Calculated properties

## Ta5W [P4/mmm], (101) surface, 12.4 Å film
r2SCAN+SOC results
density of states within about 0.2 eV of the Fermi energy: 1.064 states/eV per atom

## trigonal AlZnAu2Mg(11-20) surface [P3m1], film thickness 8.9 Å
hybrid DFT (HSE06) results
remark: doubtful
density of states within about 0.2 eV of the Fermi energy: 0.220 states/eV per atom

## orthorhombic Ga2InPd8(001) surface [Immm], film thickness 6.1 Å
DFT-PBEsol results
density of states within about 0.2 eV of the Fermi energy: 0.670 states/eV per atom

## hexagonal Al5V(10-10) surface [P6_322], film thickness 4.2 Å
DFT (r2SCAN) results
density of states within about 0.2 eV of the Fermi energy: 0.491 states/eV per atom
largest atomic spin magnetic moment: 2.449 Bohr magnetons